Simulation summary

Compound & Symmetry & Case & Functional & Remark & Substitutional energy [eV] \\
\hline
Al$_7$N$_4$P$_3$ & Cm & P-site Se (site 3 of 3), 1 of 6 replaced & PBEsol & - & 0.32 \\
monoclinic zinc molybdate & - & Zn-site Fe, 1 of 4 replaced & r2SCAN+rVV10 & doubtful: it includes the strain energy of another functional's geometry & 0.52 \\